r2SCAN+U gives V4O5F7 (P1) a 3d orbital population per V atom (occupied states) of 2.8, an occupied V 3d band center relative to the valence band maximum of -4.01 eV, a 2p orbital population per O atom (occupied states) of 4.6, an occupied O 2p band center relative to the valence band maximum of -3.81 eV, a 2p orbital population per F atom (occupied states) of 5.6 and an occupied F 2p band center relative to the valence band maximum of -4.68 eV.
DFT (r2SCAN) gives Ca2YZn9 (R-3m) a 4d orbital population per Y atom (occupied states) of 2.8, a band center ε_4d − E_F of occupied Y states of -2.06 eV, a 3d orbital population per Zn atom (occupied states) of 10 and a band center ε_3d − E_F of occupied Zn states of -7.52 eV.
r2SCAN+rVV10 gives KAl2(PO4)2F·4H2O (Pba2) a 3p orbital population per K atom (occupied states) of 6.0, an occupied K 3p band center relative to the valence band maximum of -10.86 eV, a 3p orbital population per Al atom (occupied states) of 0.7, an occupied Al 3p band center relative to the valence band maximum of -5.16 eV, a 1s orbital population per H atom (occupied states) of 0.4 and an occupied H 1s band center relative to the valence band maximum of -7.11 eV.
r2SCAN+U predicts that BaCr2NiO8 (R-3) has a 2p orbital population per O atom (occupied states) of 4.8 and an occupied O 2p band center relative to the valence band maximum of -2.48 eV.
DFT (r2SCAN) gives NiSiTa (Pnma) a 5d orbital population per Ta atom (occupied states) of 4.2, a band center ε_5d − E_F of occupied Ta states of -2.94 eV, a 3d orbital population per Ni atom (occupied states) of 8.8, a band center ε_3d − E_F of occupied Ni states of -2.68 eV, a 3p orbital population per Si atom (occupied states) of 3.1 and a band center ε_3p − E_F of occupied Si states of -4.34 eV.
r2SCAN+rVV10 predicts that C6H11O5N (P1) has a 2p orbital population per C atom (occupied states) of 2.5, an occupied C 2p band center relative to the valence band maximum of -5.27 eV, a 1s orbital population per H atom (occupied states) of 0.6, an occupied H 1s band center relative to the valence band maximum of -5.78 eV, a 2p orbital population per O atom (occupied states) of 4.8 and an occupied O 2p band center relative to the valence band maximum of -3.15 eV.
r2SCAN+rVV10 gives C3H10BF4N (P21/m) a 2p orbital population per N atom (occupied states) of 3.8, an occupied N 2p band center relative to the valence band maximum of -5.55 eV, a 2p orbital population per F atom (occupied states) of 5.6 and an occupied F 2p band center relative to the valence band maximum of -1.75 eV.
r2SCAN+U gives Ba2MnO6Pd (R-3m) a 5p orbital population per Ba atom (occupied states) of 5.9, an occupied Ba 5p band center relative to the valence band maximum of -10.72 eV, a 3d orbital population per Mn atom (occupied states) of 4.8, an occupied Mn 3d band center relative to the valence band maximum of -4.07 eV, a 4d orbital population per Pd atom (occupied states) of 7.9 and an occupied Pd 4d band center relative to the valence band maximum of -4.12 eV.
DFT (r2SCAN) gives Au2GeSc2Si (Pm) a 3d orbital population per Sc atom (occupied states) of 1.9, an occupied Sc 3d band center relative to the valence band maximum of -2.66 eV, a 5d orbital population per Au atom (occupied states) of 9.4, an occupied Au 5d band center relative to the valence band maximum of -5.93 eV, a 4s orbital population per Ge atom (occupied states) of 1.6 and an occupied Ge 4s band center relative to the valence band maximum of -8.79 eV.
r2SCAN+rVV10 gives AuKTe2 (P4/mbm) a 3p orbital population per K atom (occupied states) of 6.0, an occupied K 3p band center relative to the valence band maximum of -13.98 eV, a 5d orbital population per Au atom (occupied states) of 9.6, an occupied Au 5d band center relative to the valence band maximum of -4.52 eV, a 5s orbital population per Te atom (occupied states) of 1.9 and an occupied Te 5s band center relative to the valence band maximum of -10.85 eV.
r2SCAN+rVV10 gives Br5NaSnTl2 (Cmc21) a 6s orbital population per Tl atom (occupied states) of 2.0, an occupied Tl 6s band center relative to the valence band maximum of -4.15 eV, a 6p orbital population per Tl atom (occupied states) of 0.8, a 5s orbital population per Sn atom (occupied states) of 2.0, an occupied Sn 5s band center relative to the valence band maximum of -5.31 eV and a 5p orbital population per Sn atom (occupied states) of 1.5.
DFT (r2SCAN) gives NbVCo2Sn2 (Pm) a 4d orbital population per Nb atom (occupied states) of 4.3, an occupied Nb 4d band center relative to the valence band maximum of -1.98 eV, a 3d orbital population per V atom (occupied states) of 3.9, an occupied V 3d band center relative to the valence band maximum of -1.28 eV, a 3d orbital population per Co atom (occupied states) of 8.0 and an occupied Co 3d band center relative to the valence band maximum of -1.51 eV.